[PBEsol] LaYAl2O6 (#121), uniaxial [100] strain of -2.4%: electron band mass = 0.62 m0
[AM05] RuRh2Ni3Al6 (#25): calculated band-gap energy = 0.00 eV
[r2SCANh] RuGa3 (#136): calculated Eg (direct) = 1.426 eV
[PBE0] CuAu-I-type GaSb0.5As0.5: calculated band-gap energy = 1.31 eV; vs observed: GaSb0.5As0.5 (alloy, F-43m): band gap 0.81 eV
[RPBE+D3] ordered GaSb0.25As0.75 (#156): formation energy from the elements = -0.28 eV/atom
[PET-OMat-S (machine-learned potential)] AuIn3 (#223) (remark: without LO-TO splitting): top zone-centre optical mode = 182 cm-1
[LAK] bismuth(III) selenide (#166): density of states N(E) averaged over approximately EF ± 0.2 eV = 0.150 states/eV per atom
[CHGNet 0.3.0 (machine-learned potential)] ordered Ge0.625Si0.375 (#156), uniaxial [11-20] strain of -1.6% (remark: without LO-TO splitting): top zone-centre optical mode = 385 cm-1
[LDA] ordered W0.25Mo0.75S2 (#187), uniaxial [11-20] strain of +1.5%: reciprocal of the direction-averaged inverse hole effective mass = 0.696 m0
[PBE] InSn (#156): density of states N(E) averaged over approximately EF ± 0.2 eV = 0.506 states/eV per atom, mean Fermi velocity ⟨vF⟩ = 9.204 10⁵ m/s
[LDA] Hg7SeSTe5 (Cm), -0.75% biaxial strain in the (001) plane: volume per atom = 31.1 Å³/atom
[PET-MAD-S 1.6+D3(BJ) (machine-learned potential)] ordered Ga1.5Al0.5O3 (#8), uniaxial [010] strain of +0.8%: E_strain = 0.589 meV per atom, longitudinal stress in uniaxial tension (+) or compression (−) = 2.326 GPa